{"formula": "C14H12O8S4", "sg": "#2", "case": "under biaxial strain of -1% in the (001) plane", "xc": "HSE06+D3", "computed smallest direct gap [eV]": 1.677}